Computed values

* amorphous Ta₁₇.₁Nb₁₁.₄O₇₁.₄: r2SCAN+rVV10 (remark: a learned potential made the glass) material density 6.151 g cm⁻³, E 77.5 GPa, average cation coordination number 5.59, average bond length 1.956 Å, E_form -2.95 eV/atom